SiO adsorbed on Ir(111) by rev-vdW-DF2 -> shortest Si-Ir distance (adsorbate Si, surface Ir) 2.40 Å, r(O–Si) within the adsorbate 1.54 Å